First-principles data

## K4V2O7 (space group P212121)
r2SCAN meta-GGA results
shear modulus G: 15 GPa
E: 39 GPa

## Hf5Nb4C6 (space group C2/m)
r2SCAN meta-GGA results
shear modulus G: 128 GPa
E: 319 GPa

## Y5Ge4 (space group R3)
r2SCAN meta-GGA results
shear modulus G: 37 GPa
E: 94 GPa

## BaSc2Se4 (space group Cmcm)
DFT (PBEsol) results
shear modulus G: 32 GPa
E: 80 GPa

## LuNi3 (space group P-4m2)
r2SCAN meta-GGA results
shear modulus G: 64 GPa
E: 168 GPa

## MgCu (space group P63/mmc)
r2SCAN meta-GGA results
shear modulus G: 32 GPa
E: 85 GPa

## LiZnFeMo3O8 (space group R3m)
r2SCAN meta-GGA results
shear modulus G: 61 GPa
E: 165 GPa

## Ta7Si5As6S (space group P-4m2)
DFT-LDA results
shear modulus G: 113 GPa
E: 282 GPa